crystal, space group, system, theory, remark, result
bare Pd(111), -, "C atom (bonded to 2 H, C and S) of intact adsorbed EtSH, coverage 0.95 per nm²", RPBE ΔSCF on r2SCAN+rVV10 geometries, not checked against measurements, "core-level C 1s binding-energy shift (relative to C bonded to 2 H, C and S in gaseous EtSH, after adding the adsorbate-free surface's work function) -1.46 eV"
amorphous Al2O3/bixbyite In2O3(001) heterostructure containing a near-interface C_O center with extra H, -, 0.4 Å into the a-Al2O3 from interface 1, TASK, one site in one model; a metastable level in HSE06; the defect moves or rebonds away from this site; includes a wider rearrangement of the stack; the same calculation in HSE06 missed its lab check, +4/+3 transition level above the VBM of bixbyite In2O3 1.28 eV
bare Ru(0001), -, "ordered monolayer of the phosphonic acid C6H6F9O3P (R-PO(OH)2 → RPO3H* + ½ H2, R = 1H,1H,2H,2H-perfluorohexyl), 2.27 molecules per nm², 1 per cell", optB88-vdW on rev-vdW-DF2 geometries, this kind of calculation missed its lab check; such changes were mostly too negative; noisy by about 0.05 eV, work function shift ΔΦ on coating -1.70 eV
RhAl, Pm-3m, "vacancy-mediated La diffusion, Al-site substitutional–vacancy pair, vacancy also on the Al site", DFT-r2SCAN, not checked against measurements, solute–vacancy binding energy (positive = attractive) 0.55 eV
alpha-Ga2O3, R-3c, Co on the Ga site (CoGa), DD-RSH-CAM, this method missed its lab check on levels, PL band width W(300 K) for hole capture by the -1 state 0.72 eV
α-cristobalite SiO2(101) surface with 4.9 single silanol groups per nm², -, "band of the O-H stretch of OH bonded to Hf and Si (one mode per cell) at the reacting site after the step Hf-O-H* + GaMe3 → Hf-O-GaMe2* + CH4 (earlier: HfCl4 binds at O-H and loses Cl as HCl, then H2O replaces the grafted group's Cl with OH, releasing HCl (three times)), supercell cross-section 1.6 nm²", r2SCAN+rVV10, the product may have lower forms, avg. bond length (stretching bonds) 0.972 Å; Cartesian IFC between the bonded atoms in the bond direction 45.0 eV/Å²
bare Ti(0001), -, "ordered monolayer of the carboxylic acid C9H18O2 (R-COOH → RCOO* + ½ H2, R = octyl), 3.85 molecules per nm², 2 per cell", rev-vdW-DF2, not checked against measurements; r2SCAN+rVV10's magnetism here may be an artefact, φ (uncoated substrate) 4.59 eV
oxidative attack of H2O2 on the Cd–Te bond of the Cd(OH)(H2O)2–TeH cluster model of CdTe in water, -, multistep oxidation in 1 M etchant with 3 extra explicit solvent waters, ωB97M-V/C-PCM//B3LYP-D4, this method missed its lab check; a structure keeps a stray imaginary mode; includes the metal's uptake of water; the metal may hold too few waters, "Gibbs energy of the seventh transition state relative to the separated reactants (Cd-O forms and Cd-Te breaks, 25 °C) -156.6 kJ/mol; Gibbs free energy of the product complex relative to the separated reactants at 25 °C -171.1 kJ mol⁻¹"
zinc-blende SiGe, -, "vanadium on the Si site, an ordered alloy, charge -1, spin 1, about Td symmetry, nucleus: V with 4 Ge at 2.47 Å, part of the defect and with the most spin", DD-PBE0 on HSE06 geometries, -, net unpaired spin inside the atomic Voronoi polyhedron 2.154 electrons
4H-SiC, P63mc, "Sc on Si's site next to vanadium (V, which isn't a vacancy) on Si's site, on the quasi-cubic site of Si and the quasi-cubic site of Si, net spin 1 μB at charge -1 and 2 μB at charge -2", DFT-r2SCAN, the pair isn't bound at some charges, mass-weighted atomic displacement between the relaxed -1 and -2 charge states 0.69 amu^½ Å; maximum atomic displacement between charge states -1 and -2 0.11 Å
(0001) surface of β-Si3N4 bearing 6.0 NH2 and 6.0 NH per square nanometer, -, "band of the antisymmetric Si-N stretch of NH bonded to two Si (one mode per cell) at the reacting site after the step N-H* + MoCl5 → N-MoCl4* + HCl, supercell cross-section 1.5 nm²", r2SCAN+rVV10, "other bonds also changed, which the equation doesn't show; the product may have lower forms", avg. bond length (stretching bonds) 1.709 Å; Cartesian IFC between the bonded atoms in the bond direction 20.5 eV/Å²
hydroxylated m-ZrO2(001) slab carrying 7.5 bridging OH groups per square nanometre, -, "reaction O-Zr(C5H5)(NMe2)2* + H2O → O-Zr(C5H5)(NMe2)(OH)* + HNMe2 (co-reactant's ligand exchange; following O-H* + ZrCp(NMe2)3 → O-Zr(C5H5)(NMe2)2* + HNMe2; the grafted Zr is bonded to two O and one OH of the surface), slab area 1.07 nm² per cell", r2SCAN+rVV10, -, "ZPE contribution to Ea (from the adsorbed state) -0.01 eV; ZPE(TS) − ZPE(separated reactants) 0.10 eV; ZPE correction to E_ads (before reaction) 0.11 eV; zero-point vibrational energy (ZPVE) correction to the energy of reaction, from separated reactants to separated products 0.05 eV"
amorphous In-Ga mixed oxide with a molar In-to-Ga ratio of 1:2, -, "O atom (bonded to 2 In and 2 Ga; 3.85 Å from the defect) at interstitial H (charge +1; as a hydroxyl; nearest metals Ga at 2.4 Å, Ga at 2.5 Å, In at 2.6 Å, Ga at 2.9 Å and In at 3.3 Å)", DFT-r2SCAN, "not checked against measurements; a learned potential made the glass; includes a lasting rearrangement of the glass; without the cell's charged background, about 0.2 eV higher per unit of positive charge; with the core hole its sign may differ", O 1s XPS binding energy shift (initial-state approximation) referenced to the mean of all O sites in the defect-free film 0.40 eV; change in the atom's initial-state O 1s binding energy on introducing the defect -0.09 eV
Si–O bond-breaking reaction between H3PO4 and Si(OH)2F-OH with participation of H3O⁺ under aqueous conditions, -, "with 3 extra water molecules treated explicitly, 1 mol L⁻¹ preassembled etchant, via an associative pathway", ωB97M-V/SMD//B3LYP-D4, this method missed its lab check, gas-phase electronic energy term in the Gibbs free energy barrier ΔG‡ at 25 °C -49.4 kJ mol⁻¹; continuum solvation contribution to ΔG‡ at 25 °C 21.4 kJ mol⁻¹; ZPE correction to the activation free energy at 25 °C 14.4 kJ mol⁻¹; ΔH_therm contribution to ΔG‡(25 °C) -7.0 kJ mol⁻¹; entropic contribution (−TΔS‡) to the Gibbs free energy of activation at 25 °C 68.6 kJ mol⁻¹
"Br-substituted 2H-MoS2 (P63/mmc, 2.08% of S replaced, N_Br = 7.7×10²⁰ cm⁻³)", -, "bulk layered crystal, periodic array of neutral dopants, at the undoped r2SCAN+rVV10 lattice, a competing form, site symmetry m", r2SCAN+rVV10, not checked against measurements, ΔE relative to the most stable form with 3m site symmetry -0.03 eV; mean NN distance dNN of Br 2.667 Å; shortest Br nearest-neighbor distance 2.608 Å; longest bond length around Br 2.785 Å; Br off-centering distance 0.33 Å; magnetic moment per impurity atom 0.98 μB
clean (100)-oriented TiN surface, -, "Cl atom (bonded to Ti of the surface; one of 2 alike) of intact adsorbed GaCl3, coverage = 0.86/nm2", PBEsol ΔSCF on r2SCAN+rVV10 geometries, "its lab check passed, but had no case like this; partly dissociated, with a bond stretched by over 18%; at best metastable, as a reacted form is lower", "Cl 2p3/2 core-level binding energy (CLBE, Fermi-level reference, aligned to one measured peak) 198.15 eV"
Si2N2O, Cmc2_1, "Al–O complex (AlSi–ON), charge +1, spin 1/2, about C1 symmetry, nucleus: Al with 2 O at 1.67 to 1.85 Å and 2 N at 1.78 to 1.90 Å, part of the defect, 1.9 Å from the atom with the most spin", DFT-HSE06, -, ²⁷Al nuclear quadrupole coupling constant (NQCC) -14.7 MHz; η_EFG 0.79; net unpaired spin inside the atomic Voronoi polyhedron -0.005 electrons; l = 0 projected spin population in the atom's PAW sphere -0.003 electrons; PAW-sphere p spin population of the atom -0.006 electrons; atomic d spin population ρd (PAW sphere) 0.001 electrons
wurtzite CdSe (P63mc) with In on 6.25% of the Cd sites (1.1×10²¹ cm⁻³), -, "periodic array of neutral dopants, at the undoped r2SCAN+rVV10 lattice, no spin-orbit coupling", TASK on r2SCAN geometries, not checked against measurements, energy shift on doping of the lowest component of the split conduction band minimum -0.320 eV; spectral weight of the lowest level of the split conduction band edge 82 %; doping-induced energy shift of the second level from the bottom of the split CB edge manifold 0.685 eV; CB-edge spectral weight in the 2nd-lowest split level 17 %
PtAl2, Fm-3m, "freestanding 0.49-nm-thick (100)-oriented thin film, atomic layers: 3, termination: Al on both faces", DFT-r2SCAN, -, "relaxed interlayer spacing d_1,2 (layers numbered from the top) 1.421 Å; relaxed interlayer spacing d_2,3 (layers numbered from the top) 1.421 Å"
oxidative attack of H2O2 on the Si–Sn bond of the SiH3–SnH3 cluster model of SiGeSn in water, -, "3 further explicit waters, etchant at 1 mol/L, a second alternative to the lowest path found, multistep oxidation", ωB97M-V/C-PCM//B3LYP-D4, this method missed its lab check, ΔG‡ at 25 °C (maximum rise in G from the reactants or any prior minimum) 130.7 kJ mol⁻¹
"Hf-substituted 2H-MoSe2 (P63/mmc, 4.17% of Mo replaced, N_Hf = 6.7×10²⁰ cm⁻³)", -, "layered bulk crystal, periodic neutral dopants, pristine r2SCAN+rVV10 cell, no SOC", LAK on r2SCAN+rVV10 geometries, the same calculation in HSE06 missed its lab check; its carriers are neither clearly free nor bound, calculated doped-minus-undoped band gap difference using the host-like band edges -0.072 eV
bare Pt(111), -, "surface Pt atom (bonded to 9 Pt, and to N of the adsorbate; 0.2 Å above the adsorbate-free surface's top heavy atom) beside reacted NF3 (split into FN (on Pt) and 2 × F (on Pt)), coverage 0.94 per nm²", PBEsol ΔSCF on r2SCAN+rVV10 geometries, "its lab check passed, but had no case like this; other products may be lower", "Pt 4f7/2 core-level binding energy (CLBE, Fermi-level reference, aligned to one measured peak) 72.40 eV; XPS chemical shift of Pt 4f7/2 from the substrate component 1.33 eV"
amorphous In-Ga-Zn oxide (In:Ga:Zn = 3:2:1), -, "In atom (bonded to 4 O; to 5 O without the defect; 2.23 Å from the defect) at an O vacancy (charge 0; the missing O was bonded to 1 In, 1 Ga and 1 Zn; nearest metals Zn at 1.6 Å, Ga at 1.6 Å, In at 2.2 Å, Ga at 3.2 Å and Ga at 3.7 Å)", LAK on r2SCAN geometries, "such values missed their lab check, which had only other elements; a learned potential made the glass", ¹¹⁵In nuclear quadrupole coupling constant (C_Q) -192 MHz
wurtzite AlN, P63mc, "Be on Al's site next to Zr on Al's site, charge +1, spin 1/2, about C1 symmetry, nucleus: Be with 3 N at 1.68 to 1.72 Å, part of the defect, 2.61 Å from the atom with the most spin", r2SCAN on HSE06 geometries, -, ⁹Be isotropic hyperfine interaction constant a 1.44 MHz; axial hyperfine constant (A∥ − a_iso)/2 of the ⁹Be nucleus -0.49 MHz; quadrupole interaction constant eQV_zz/h for ⁹Be 1.94 MHz; net unpaired spin inside the atomic Voronoi polyhedron 0.004 electrons
tetragonal SrTiO3, -, "Au on the Ti site (AuTi), charge 0, spin 1/2, about C1 symmetry, nucleus: Sr with 12 O at 2.62 to 2.97 Å, 3.38 Å from the atom with the most spin", PBEsol on HSE06 geometries, this charge is never the stable one; some of the distortion may be the host's own; the isotropic part lacks core polarization, isotropic HFC of ⁸⁷Sr 0.71 MHz; ⁸⁷Sr anisotropic hyperfine coupling b (A∥ = a + 2b) -0.03 MHz
amorphous indium gallium zinc oxide with an atomic ratio of In:Ga:Zn = 3:1:2, -, "Zn atom (neighbours O at 1.91, 1.95 and 2.07 Å; H at 1.65 Å; nearest metal Zn at 2.72 Å; 1.65 Å from the defect) at an O vacancy with one H 2.8 Å away (charge -1; as H on metal; the missing O was bonded to 2 In, 1 Ga and 1 Zn; the metals nearest to the vacant site are In at 1.5 Å, In at 2.1 Å, Zn at 2.2 Å, Ga at 2.2 Å and Ga at 3.4 Å)", HSE06 ΔSCF on r2SCAN geometries, "not checked against measurements; a learned potential made the glass; metals trap two of the electrons, and in HSE06 such forms are almost never as stable as charge +1; without the cell's charged background, about 0.2 eV higher per unit of positive charge", XPS chemical shift ΔEb of the Zn 2p level relative to its mean in the defect-free film -0.48 eV
amorphous In-Zn oxide (In:Zn = 5:1), -, "O atom (bonded to 4 In; to 3 In without the defect; 2.66 Å from the defect) at interstitial H (charge -1; as a hydroxyl; nearest metals In at 2.5 Å, In at 2.6 Å, In at 2.6 Å, In at 2.8 Å and In at 2.9 Å)", LAK on r2SCAN geometries, "such values missed their lab check; a learned potential made the glass; it may ionize in a larger cell; metals trap two of the electrons, and in HSE06 such forms are almost never as stable as charge +1; the sign means little, as η is near 1", C_Q(¹⁷O) -1.12 MHz
the reaction H2O* → OH* + H* on Si-terminated HfSi(210) (axes b < c < a), -, -, rev-vdW-DF2, this method missed its lab check, activation energy from the adsorbed reactant 0.57 eV; transition-state energy referenced to the vapour-phase reactant -0.40 eV
amorphous indium gallium zinc oxide with an atomic ratio of In:Ga:Zn = 1:2:1, -, "Zn atom (bonded to 5 O; to 4 O without the defect; 3.70 Å from the defect) at an O vacancy with one H 3.9 Å away (charge -1; as H on metal; the missing O was bonded to 1 In and 2 Ga; the metals nearest to the vacant site are In at 1.4 Å, Ga at 1.7 Å, Zn at 2.2 Å, Ga at 2.8 Å and Zn at 3.6 Å)", LAK on r2SCAN geometries, "such values missed their lab check; a learned potential made the glass; metals trap two of the electrons, and in HSE06 such forms are almost never as stable as charge +1", ⁶⁷Zn NMR quadrupolar coupling parameter C_Q -24.4 MHz
MgZnO2, Pmc2_1, "Ru on the Zn site (RuZn), ordered alloy, chemical potentials referenced to the elemental phases", r2SCAN with HSE06 band edges, not checked against measurements, formation energy with the Fermi level at midgap 3.50 eV; ground-state defect charge for EF − EV = Eg/2 2 e
RuCl4(ads) → RuCl3(ads) + Cl(ads) over Si-precovered (14.4 per nm²) Ru/Si-terminated RuSi(110) of the CsCl type, -, cell cross-section 0.97 nm^2, optB88-vdW//rev-vdW-DF2, "the same calculation in rev-vdW-DF2 missed its lab check on clean surfaces' barriers; the surface itself rearranges; the layer rearranges into a higher form than its reference, and a lower one may exist; an adsorbed state may be short-lived; no saddle was found on the path; further bonds break past the saddle", E_max(proposed path) − E(separately adsorbed products) 4.71 eV
rutile TiO2, -, "Ru on the Ti site (RuTi), total spin moment of 1 μB in the +3 charge state and 2 μB in the +2 charge state", DFT-HSE06, depends on the cell's size; the host itself traps this carrier about as well, E(3+/2+) - E_VBM 0.41 eV; E_CBM - E(3+/2+) 3.01 eV